Simulation summary

Mn substitutional at the W site of freestanding single-layer 2H-WSe2 was studied in r2SCAN+rVV10, where its ground-state charge for electron chemical potential at midgap equals 0.00 e.